* reaction Rh(Cp)* + O* → Rh(cyclo[CCHCHCHCH])* + OH* on Rh(100): optB88-vdW//rev-vdW-DF2 (remark: the same calculation in rev-vdW-DF2 missed its lab check) transition-state energy relative to the separately adsorbed reactants 1.47 eV
* hydroxylated monoclinic HfO2(-111), with 2.3 terminal OH and 2.3 bridging OH per nm², band of the O-H stretch of OH bonded to Hf (one mode per cell) at the reacting site before the step O-H* + AlEt3 → O-AlEt2* + C2H6, 1.3 nm² cell: DFT (PBEsol) (remark: such values missed their lab check in r2SCAN+rVV10) wave number (harmonic) 3703 cm⁻¹
* HfZrO4 in Pc, Al on Hf's site next to Ti on Hf's site, polar orthorhombic phase, Hf and Zr in alternate (001) planes, charge -2, spin 1/2, about C1 symmetry, nucleus: Zr with 7 O at 2.05 to 2.24 Å, 3.39 Å from the atom with the most spin: PBEsol on HSE06 geometries (remark: hardly checked against measurements for such a metal; the isotropic part is numerically unsure by about 3 MHz; the isotropic part lacks core polarization) a_iso(⁹¹Zr) -11.0 MHz
* hydrogen interstitial (H_i) in a-In-Ga-Zn-O with In:Ga:Zn = 10:1:1, 177-atom model no. 6: HSE06 + transition-state theory with r2SCAN prefactors (remark: a learned potential made the glass; the activation energy is too high, to judge by measurements) log10 of the defect diffusion coefficient in cm²/s for charge state +1 at 100 °C -16.8, log10 of the defect diffusion coefficient in cm²/s for charge state +1 at 200 °C -13.5, log10 of the defect diffusion coefficient in cm²/s for charge state +1 at 300 °C -11.5, log10 of the defect diffusion coefficient in cm²/s for charge state +1 at 400 °C -10.0
* amorphous InGaO_x (In/Ga = 1/2), O atom (bonded to 1 In and 2 Ga; 1.68 Å from the defect) at interstitial H (charge +1; as a hydroxyl; nearest metals Ga at 2.5 Å, Ga at 2.6 Å, Ga at 2.8 Å, Ga at 2.9 Å and In at 3.1 Å): LAK on r2SCAN geometries (remark: such values missed their lab check; a learned potential made the glass; includes a lasting rearrangement of the glass) ¹⁷O NMR quadrupolar coupling parameter C_Q -3.75 MHz
* Si–N bond-breaking reaction in the etching of SiCN by aqueous OH⁻ with N(CH3)4⁺, modeled by the Si(CH3)3-NHSiH3 cluster, with 3 extra water molecules treated explicitly, 1 mol L⁻¹ preassembled etchant, via an associative pathway: LC-ωPBE-D3(BJ)/SMD//B3LYP-D4 (remark: this method missed its lab check; the change with temperature is unreliable; ωB97M-V's Si-N barriers are far below those from measured etch rates) log₁₀(k_TST/s⁻¹) per bond (80 °C, [preassociated etchant] = 1 M) -3.1
* wurtzite GaN, iridium on the gallium site, charge +1, spin 1/2, about Cs symmetry, nucleus: Ir with 4 N at 1.97 to 2.00 Å, part of the defect and with the most spin: PBEsol on HSE06 geometries (remark: transition-metal guests' couplings missed their lab check; the orbital term is left out, and may be large; the isotropic part lacks core polarization) anisotropic ¹⁹³Ir hyperfine constant b (A∥ = a + 2b) 23.3 MHz
* Pd2Si in P-62m, #189, Fe2P-type crystal, [0001] shear loading on (11-20), cell otherwise free to relax: DFT (r2SCAN) energy increase ΔE relative to the unsheared crystal at 14% shear strain 80.1 meV/atom, energy increase ΔE relative to the unsheared crystal at 15.1% shear strain 91.4 meV/atom, energy increase ΔE relative to the unsheared crystal at 15.8% shear strain 97.7 meV/atom, energy increase ΔE relative to the unsheared crystal at 16.2% shear strain 101.0 meV/atom, energy increase ΔE relative to the unsheared crystal at 16.6% shear strain 102.7 meV/atom, energy increase ΔE relative to the unsheared crystal at 17.5% shear strain 108.2 meV/atom
* bilayer of H-WSeTe (Se-W-Te from the bottom) on H-WSeTe (Te-W-Se from the bottom) in AbA BcB stacking, stacking listed bottom to top, anions in uppercase: DFT-LDA (remark: not checked against measurements) van der Waals gap (distance between facing atomic planes) 2.984 angstrom, electrostatic potential difference (vacuum above minus vacuum below) -92.2 mV, rigid-layer shear (C) mode frequency 16.4 cm⁻¹, layer-breathing mode (LBM) frequency for rigid layers 25.9 cm⁻¹, energy splitting of the two highest occupied bands at K 98 meV, ΔV (electrostatic potential averaged over atomic sites, top layer − bottom layer) -90.3 mV
* InAs (F-43m) with Hf on 3.12% of the In sites (5.6×10²⁰ cm⁻³), periodic array of neutral dopants, at the undoped r2SCAN+rVV10 lattice, no spin-orbit coupling: DFT (r2SCAN) (remark: not checked against measurements; dopant states pin the Fermi level, so the carrier count is an estimate) mean energy of the majority-spin Hf d level in the conduction band above the valence band edge 1.50 eV, E_min(Hf d, majority spin, CB) − E_VBM 1.42 eV, upper edge of the majority-spin Hf d band in the conduction band, above the VBM 1.64 eV, majority-channel occupation of the conduction-band Hf d level 20 %, Hf-projected weight of the spin-majority Hf d states in the conduction band 53 %
* Mg_3/Ge(100)-p(2×2), clean, asymmetric dimers, lowest-energy geometry found, no chemical reaction with the support: rev-vdW-DF2 (remark: the same calculation in r2SCAN+rVV10 missed its lab check; may include a change of the surface itself; a much lower form may have been missed; the heaped form may be barely stable, or a saddle; the flat form isn't level) energy gain per atom on clustering of isolated adatoms (positive if clustering is favorable) 0.04 eV, energy to remove one atom from the cluster as an isolated adatom 0.04 eV, energy per atom relative to the bulk metal -0.18 eV, average binding energy per atom of the supported cluster, free-atom reference (positive = bound) 1.55 eV
* 4H-SiC, phosphorus on the silicon site adjacent to an interstitial nitrogen atom, 4H polytype, charge +1, C1 symmetry, atom: the defect's P, with 4 C as neighbours: DFT (r2SCAN) ω_E (stiffest axis, all other atoms clamped) 593 cm⁻¹, middle principal Einstein frequency of the atom with the rest of the lattice held fixed 525 cm⁻¹, ν̃_E (softest axis, all other atoms fixed) 512 cm⁻¹
* amorphous InGaO_x (In/Ga = 1/1), Ga atom (bonded to 5 O; 3.37 Å from the defect) at an O vacancy holding one H (charge +1; as H on metal; the missing O was bonded to 2 In and 2 Ga; nearest metals Ga at 1.6 Å, In at 2.2 Å, In at 2.3 Å, Ga at 2.6 Å and Ga at 3.6 Å): HSE06 on r2SCAN geometries (remark: such values missed their lab check; a learned potential made the glass) ⁷¹Ga quadrupolar coupling constant C_Q -18.6 MHz
* bare (110)-oriented Mo, band of the rock of CH3 bonded to Si (mixed with the rock of CH3 bonded to Mo and Si; the higher in wavenumber of 2 such; one mode per cell) at the reacting site after the step SiMe3(NMe2) → SiMe3* + NMe2*, supercell cross-section 1.1 nm²: r2SCAN+rVV10 (remark: the product may have lower forms) relative weight of the specified vibration in the band 56 %
* amorphous InGaO_x (In/Ga = 3/1), O atom (bonded to 4 In; 3.64 Å from the defect) at an O vacancy with one H 2.3 Å away (charge -1; as H on metal; the missing O was bonded to 4 In; the metals nearest to the vacant site are Ga at 1.6 Å, In at 2.2 Å, In at 2.3 Å, In at 2.6 Å and In at 3.7 Å): LAK on r2SCAN geometries (remark: such values missed their lab check; a learned potential made the glass; it may ionize in a larger cell; metals trap two of the electrons, and in HSE06 such forms are almost never as stable as charge +1) ¹⁷O NMR quadrupolar coupling parameter C_Q 2.65 MHz
* breaking of the Si-N bond by H2PO4⁻(aq) in SiN_x modeled as the cluster Si(NH2)F2-N(SiH3)2, 1 M etchant, 3 more waters treated explicitly, associative channel: r2SCAN-D4/SMD//B3LYP-D4 (remark: this method missed its lab check; the change with temperature is unreliable; rough, as its top isn't a saddle; ωB97M-V's Si-N barriers are far below those from measured etch rates) log10 of the Eyring rate constant per bond (s⁻¹) at 80 °C and 1 M etchant 7.4, log10 of the Eyring rate constant per bond (s⁻¹) at 160 °C and 1 M etchant 6.6
* amorphous InGaO_x (In/Ga = 1/5), O atom (neighbours Ga at 1.83 Å (which has 5 O), Ga at 2.00 Å (5 O), In at 2.08 Å (6 O); 2.41 Å from the defect) at interstitial H (charge -1; as H on metal; nearest metals Ga at 1.5 Å, Ga at 2.7 Å, Ga at 2.8 Å, Ga at 2.9 Å and Ga at 3.1 Å): HSE06 ΔSCF on r2SCAN geometries (remark: not checked against measurements; a learned potential made the glass; usually not the lowest form at this charge; without the cell's charged background, about 0.2 eV higher per unit of positive charge) O 1s core-level binding energy shift relative to the O average in the defect-free film -0.14 eV
* reaction HBr* + O* → OH* + Br* on Mo/Si-terminated tetragonal MoSi2(110): optB88-vdW//rev-vdW-DF2 (remark: not checked against measurements) reaction energy relative to isolated adsorbed species, without coadsorbate interactions -0.89 eV
* ordered Ga0.5Al0.5Sb in P-4m2, #115, interstitial boron atom, ordered phase of the alloy: DD-RSH-CAM closest boron–gallium distance, charge state -1 2.04 angstrom
* Nb atom dissolved interstitially in amorphous Ni60Nb40, geometry-optimized from the largest cavities, site average: PBEsol on r2SCAN geometries (remark: not checked against measurements; a learned potential made the glass) heat of solution relative to bulk Nb 0.72 eV, E_sol at the saddle point of the easiest hop, referenced to bulk Nb 2.13 eV
* La on Si's site with added H near the interface of nitrided SiO2 on the polar faces of 4H-SiC, Si-face 4H-SiC(0001)/nitrided SiO2 interface 1, 2.9 Å on the 4H-SiC side: DFT (r2SCAN) (remark: one site in one model; shallow levels aren't counted) stable charge state at the VBM of 4H-SiC 1 e, stable charge q for a Fermi energy at the 4H-SiC conduction-band edge -1 e
* polar Pca2₁ HfO2 containing In on 6.25% of cation sites together with compensating O-site vacancies on 1.56% of O sites, ε = +2% (biaxial), (111) film, Hf30In2O63 SQS supercell, uniform P reversal, oxygen moving across the cation planes via a Pbcm structure: DFT (PBEsol) (remark: the same calculation in r2SCAN+rVV10 missed its lab check; real films switch at far lower fields) intrinsic coercive field from the maximum slope of the switching path, forward 18.8 MV/cm, intrinsic coercive field from the maximum slope of the switching path, backward 19.7 MV/cm
* SiH3Cl/Si-terminated Mo3Si(110) with an O precoverage of 17.0 nm⁻², cell cross-section 1.35 nm^2: rev-vdW-DF2 (remark: this method missed its lab check on clean surfaces; the surface itself rearranges; the layer rearranges into a lower form than its reference; it may split as it lands; the search may have missed a lower arrangement of the layer; may include a further rebuilding of the surface) adsorption energy E_ads (negative = bound) -0.34 eV
* amorphous InGaZnO4 of low density (5.24 g/cm³), Zn atom (with a share of the trapped electrons; neighbours O at 2.05, 2.05 and 2.08 Å; nearest metal Ga at 2.59 Å; 1.52 Å from the defect) at an O vacancy with one H 2.4 Å away (charge -1; as H on metal; the missing O was bonded to 1 Ga and 2 Zn; the metals nearest to the vacant site are Zn at 1.5 Å, Ga at 1.6 Å, Zn at 1.6 Å, Zn at 3.5 Å and Ga at 3.6 Å): HSE06 on r2SCAN geometries (remark: such values missed their lab check; a learned potential made the glass; metals trap two of the electrons, and in HSE06 such forms are almost never as stable as charge +1) ⁶⁷Zn C_Q -18.4 MHz, EFG asymmetry parameter η 0.19
* Si(100)-2×1 saturated with one OH and one H per dimer (OH groups aligned on one side of the row), band of the bend of OH bonded to Si (mixed with the Si-O stretch of OH bonded to Si; 3 modes per cell) at the reacting site before the step O-H* + HfCl4 → O-HfCl3* + HCl, supercell cross-section 1.2 nm²: r2SCAN+rVV10 (remark: not checked against measurements) IR intensity per cell with the field normal to the surface 47 km/mol
* amorphous InZnO_x (In/Zn = 1/2), mean spectrum of 8 random O atoms, non-defective cell, melt-quench realization 4, spectrum broadened by 1 eV, photon energies calibrated using the experimental ZnO peak: r2SCAN with a full core hole (remark: such values missed their lab check; a learned potential made the glass) O K-edge XANES onset energy at σ = 0.25 Mb 531.66 eV, E_centroid (O K-edge XAS, 528–548 eV) 538.31 eV, energy of the absorption maximum in the single-peaked O K-edge spectrum 533.6 eV
* α-cristobalite SiO2(101) with 4.9 single silanols per nm², band of the antisymmetric Si-C stretch of CH3 bonded to Si (mixed with the motion of the slab's own bonds; rock of CH3 bonded to Si; 2 modes per cell) at the reacting site before the step O-SiMe3* + SiCl4 → O-SiCl3* + SiMe3Cl (earlier: SiMe3(NMe2) binds at O-H and loses NMe2 as HNMe2), 1.6 nm² cell: r2SCAN+rVV10 (remark: not checked against measurements; less sure, as it couples to atoms that were held) IR intensity per cell with the field normal to the surface 0.4 km/mol
* MoN in Pnma, #62, scandium on the molybdenum site: DFT (r2SCAN) (remark: not checked against measurements; the perfect host can distort, which makes this less sure) solution energy of Sc relative to bulk Sc and bulk Mo -2.52 eV
* amorphous Al2O3 surface at a coverage of 7.2 F atoms per nm², O atom (bonded to C, and to Al of the surface) of intact adsorbed CO2, at a coverage of 0.90/nm²: r2SCAN ΔSCF on r2SCAN+rVV10 geometries (remark: its lab check passed, but had no case like this; one small patch, and a learned potential made the glass; the surface is metastable, as it has a lower form) O 1s binding energy (referenced to the vacuum level of the adsorbate-free surface, calibrated to one measured line) 542.54 eV, ΔE_B(O 1s) relative to the substrate line 4.82 eV, O 1s CLS in the initial-state approximation, relative to the substrate peak 3.38 eV, O 1s core-level shift from the substrate line (final-state part only) 1.44 eV
* nonpolar orthorhombic Pbcn polymorph of HfO2 in which Al occupies 12.5% and Si occupies 6.25% of the metal sites while vacancies on 3.12% of the O sites maintain electroneutrality, zero pressure, one Hf26Al4Si2O62 SQS: DFT (r2SCAN) (remark: not checked against measurements) relative energy (polar Pca2_1 phase = 0) -47.8 meV per formula unit
* TaN in P-62m, cleavage on the (11-20) plane, ε-phase structure, cut between atomic planes 1.58 Å apart, with N outermost on one side and Ta on the other: PBEsol on rescaled r2SCAN geometries (remark: not checked against measurements; may be of another magnetic state) unrelaxed cleavage energy (total for both faces) 6.60 J m⁻², ideal cleavage strength (rigid separation, estimated at the opening where the r2SCAN stress peaks) 56.8 GPa
* S absorbed interstitially just beneath the CoSi2(110) surface with Co/Si termination, 1.2 S atoms/nm², lowest-energy site 2.15–4.3 Å below the surface: rev-vdW-DF2 (remark: this method missed its lab check on pure metals; a host atom moved far off its site) absorption energy (S referenced to gas-phase H2S − H2, negative = exothermic) 3.26 eV, energy relative to the adsorbed state S* 4.60 eV